Simulation summary

- the reaction CCHCCHCHO* + O* → CCHCCHCO* + OH* on Ru(0001): optB88-vdW//rev-vdW-DF2 (remark: not checked against measurements) ΔE of reaction with adsorbates at infinite separation 0.43 eV